DFT results

| Compound | Space group | Case | Functional | Calculated VBM–CBM gap [eV] |
|---|---|---|---|---|
| trigonal Zr$_2$TiSe$_3$Te$_3$ | P3m1 | under 4.5 GPa | HSE06+D3(BJ) | 0.0 |
| orthorhombic Cs$_2$Ag$_2$ZrSe$_4$ | C222 | C222 ordered phase, 100% dissimilar pairs | revTPSS | 2.0 |